- monoclinic NaBa17Cr12S36 in C2, #5, (20-1) surface: r²SCAN surface energy 0.64 J m⁻²
- ilmenite-type ZnTiO3 in R-3, (0001) surface: r2SCAN+rVV10 surface energy 0.95 J m⁻²
- Sc5MgAu6 in Immm, (013) surface: r2SCAN+rVV10 surface energy 1.51 J m⁻²
- triclinic Ba7CaW8N24 in P1, #1, (100) surface: r²SCAN (remark: may be polar) surface energy 0.84 J m⁻²